Simulation summary

ωB97M-V/SMD//B3LYP-D4 with 12 explicit outer waters and a learned potential's vibrations gives the aqueous conversion of [In(C3H7NO2)(OH)(H2O)4]²⁺ (octahedral, singlet, ligand bound by 1 carboxyl O, protonated at amine N) to [In(C3H6NO2)(H2O)4]²⁺ (octahedral, singlet, ligand bound by 1 amine N and 1 carboxyl O) (balanced by liquid water; ligand, in any protonation state: β-alaninate) (remark: not checked against measurements; unsure by about 10 kJ/mol) a standard Gibbs free energy change at 25 °C of 4.0 kJ/mol.

ωB97M-V/SMD//B3LYP-D4 with 12 explicit outer waters and a learned potential's vibrations predicts that the aqueous conversion of [Ni(NO3)(OH)(H2O)4] (octahedral, triplet, ligand bound by 1 O) to [Ni(NO3)(OH)(H2O)3] (octahedral, triplet, ligand bound by 2 O) (balanced by liquid water; ligand, in any protonation state: nitrate) (remark: not checked against measurements; unsure by about 10 kJ/mol) has a standard Gibbs free energy change at 25 °C of 5.0 kJ/mol.

r2SCAN-D4/SMD//B3LYP-D4 with no outer waters predicts that the aqueous conversion of [Te(C3H2O4)(OH)5]⁻ (octahedral, singlet, ligand bound by 1 carboxyl O) to [TeO(C3H2O4)(OH)3]⁻ (octahedral, singlet, ligand bound by 2 carboxyl O) (balanced by liquid water; ligand, in any protonation state: malonate) (remark: not checked against measurements) has a standard Gibbs free energy change at 25 °C of 9.7 kJ/mol.

PBE0-D3(BJ)/SMD//B3LYP-D4 with no outer waters gives the aqueous conversion of [La(HO2)2(H2O)5]⁺ (distorted tricapped trigonal prismatic, singlet, ligand bound by 2 O and 2 OH, protonated at coordinated O ×2) to [La(HO2)2(H2O)4]⁺ (dodecahedral, singlet, ligand bound by 2 O and 2 OH, protonated at coordinated O ×2) (balanced by liquid water; ligand, in any protonation state: peroxide) (remark: not checked against measurements) a standard Gibbs free energy change at 25 °C of -8.4 kJ/mol.

LC-ωPBE-D3(BJ)/SMD//B3LYP-D4 with no outer waters predicts that the aqueous conversion of [Hf(C6H4O2)(OH)2(H2O)2] (distorted octahedral, singlet, ligand bound by 2 phenolic O) to [Hf(C6H5O2)(OH)3(H2O)2] (octahedral, singlet, ligand bound by 1 phenolic O, protonated at phenolic O) (balanced by liquid water; ligand, in any protonation state: catecholate) (remark: not checked against measurements) has a standard Gibbs free energy change at 25 °C of 15.7 kJ/mol.

ωB97M-V/SMD//B3LYP-D4 with no outer waters predicts that the aqueous conversion of [Cu(C2H3N3)(H2O)5]²⁺ (octahedral, doublet, ligand bound by 1 ring N, protonated at ring N) to [Cu(C2H3N3)(H2O)3]²⁺ (square planar, doublet, ligand bound by 1 ring N, protonated at ring N) (balanced by liquid water; ligand, in any protonation state: 1,2,3-triazole) (remark: not checked against measurements) has a standard Gibbs free energy change at 25 °C of 27.9 kJ/mol.

PBE0-D3(BJ)/SMD//B3LYP-D4 with no outer waters predicts that the aqueous conversion of [Mn(HO2)2(H2O)4]⁺ (octahedral, quintet, ligand bound by 2 O, protonated at O ×2) to [Mn(HO2)(H2O2)(OH)(H2O)3]⁺ (octahedral, quintet, ligand bound by 1 O and 1 OH, protonated at O ×2 and coordinated O) (balanced by liquid water; ligand, in any protonation state: peroxide) (remark: not checked against measurements) has a standard Gibbs free energy change at 25 °C of 16.7 kJ/mol.

r2SCAN-D4/SMD//B3LYP-D4 with no outer waters predicts that the aqueous conversion of [Al(C5H8NO4)(OH)(H2O)4]⁺ (octahedral, singlet, ligand bound by 1 carboxyl O, protonated at amine N) to [Al(C5H7NO4)(H2O)3]⁺ (octahedral, singlet, ligand bound by 1 amine N and 2 carboxyl O) (balanced by liquid water; ligand, in any protonation state: L-glutamate) (remark: not checked against measurements) has a standard Gibbs free energy change at 25 °C of 4.6 kJ/mol.

LC-ωPBE-D3(BJ)/SMD//B3LYP-D4 with no outer waters gives the aqueous conversion of [Zn(C2H3O2)(H2O)5]⁺ (octahedral, singlet, ligand bound by 1 carboxyl O) to [Zn(C2H3O2)(H2O)3]⁺ (trigonal bipyramidal, singlet, ligand bound by 2 carboxyl O) (balanced by liquid water; ligand, in any protonation state: acetate) (remark: not checked against measurements) a standard Gibbs free energy change at 25 °C of -0.1 kJ/mol.

ωB97M-V/SMD//B3LYP-D4 with no outer waters gives the aqueous conversion of [TaF(OH)4(H2O)] (octahedral, singlet) to [TaOF(OH)2(H2O)2] (octahedral, singlet) (balancing H2O in the liquid state) (remark: not checked against measurements) a standard Gibbs free energy change at 25 °C of 6.8 kJ/mol.

r2SCAN-D4/SMD//B3LYP-D4 with no outer waters gives the aqueous conversion of [In(C5H7O2)(OH)(H2O)3]⁺ (octahedral, singlet, ligand bound by 2 carbonyl O) to [In(C5H7O2)(OH)(H2O)2]⁺ (trigonal bipyramidal, singlet, ligand bound by 2 carbonyl O) (balanced by liquid water; ligand, in any protonation state: acetylacetonate) (remark: not checked against measurements) a standard Gibbs free energy change at 25 °C of 20.8 kJ/mol.

ωB97M-V/SMD//B3LYP-D4 with no outer waters gives the aqueous conversion of [Te(OH)3(H2O)2]⁺ (distorted square pyramidal, singlet) to [Te(OH)3(H2O)]⁺ (seesaw, singlet) (balancing H2O in the liquid state) (remark: not checked against measurements) a standard Gibbs free energy change at 25 °C of -1.9 kJ/mol.